* Ti<sub>3</sub>Si [Cmcm, orthorhombic]: HSE06 E<sub>form</sub> -0.50 eV per atom
* MgHg<sub>2</sub>Hf<sub>3</sub>Ti<sub>3</sub>Ag<sub>3</sub> [Cmm2, orthorhombic], -0.5% uniaxial strain parallel to [010]: PET-OMat-S (machine-learned potential) cell volume per atom 19.5 Å³ per atom
* CrMn3 [Pm-3m]: PBEsol (remark: without LO-TO splitting) top zone-centre optical mode 351 cm^-1
* Gd2CN2O2 [P-3m1]: PBEsol E<sub>form</sub> -2.23 eV per atom
* Ge<sub>3</sub>SiC [Cm, monoclinic]: r2SCAN density of states within about 0.2 eV of the Fermi energy 0.029 states/eV per atom
* Ca6AlSnO2 [Fm-3m], +1.5% biaxial strain in the (001) plane: PET-MAD-S 1.6 (machine-learned potential) cell volume per atom 23.0 Å³ per atom
* kesterite CZGeS: r2SCAN calculated lowest direct band-gap energy E<sub>dir</sub> 1.017 eV [expt.: optical gap 1.85 eV (kesterite, powder, 298 K, direct-transition Tauc plot, synthesized with 5% sulfur excess, diffuse reflectance)]
* ordered Ga<sub>0.25</sub>Al<sub>0.75</sub>As<sub>0.25</sub>Sb<sub>0.75</sub> [P3m1, trigonal]: PET-OMAD-S (machine-learned potential) G<sub>VRH</sub> 28.20 GPa, E<sub>VRH</sub> 71.85 GPa, elastic tensor component C<sub>11</sub> 90.68 GPa, elastic tensor component C<sub>12</sub> 36.46 GPa, elastic tensor component C<sub>13</sub> 27.94 GPa, elastic tensor component C<sub>33</sub> 110.8 GPa